Simulation summary

Crystal & Symmetry & System & Theory & Magnetization M [μB per atom] \\
\hline
Mn-Pt-Pd compound Mn$_{2}$Pt$_{3}$Pd$_{3}$ & P1, #1 & on the lattice of Mn2Pt3Ni3 & MS-PBEl & 0.0 \\
Co-Ir-Pd compound Co$_{2}$IrPd & P2$_{1}$/m, #11 & - & HSE06 hybrid DFT & 1.3 \\